Computed values

| compound | space group | system | theory | remark | highest phonon wavenumber at q = 0 (without LO–TO splitting) [cm⁻¹] |
|---|---|---|---|---|---|
| NiAsS | Pmn21 | - | DFT (PBEsol) | without LO-TO splitting | 352 |
| MgCdHg4Te6 | P3m1, no. 156 | - | DFT (r2SCAN) | without LO-TO splitting | 255 |
| ZrNbMoIr | F-43m, no. 216 | - | DFT (PBEsol) | without LO-TO splitting | 221 |
| CaFe2I6 | C2/m | on the lattice of PbFe2I6 | rVV10 | doubtful: the cell isn't fully relaxed; without LO-TO splitting | 211 |
| ScC2 | P6/mmm, no. 191 | - | PET-OMAD-S (machine-learned potential) | doubtful: it relaxed to a cell whose proportions differ from the given one's by over 8%; without LO-TO splitting | 724 |
| Ga3AlAs2Sb2 | R3m, no. 160 | +2% uniaxial deformation along [1-100], cell otherwise fixed | DFT (PBEsol) | without LO-TO splitting | 349 |
| KNa2POS3 | Cm | +1.5% biaxial strain in the (001) plane | DFT (r2SCAN) | without LO-TO splitting | 1024 |
| stannite Cu2HgSnTe4 | - | +2.25% (001) biaxial strain, out-of-plane dimension fixed | DFT (PBEsol) | without LO-TO splitting | 172 |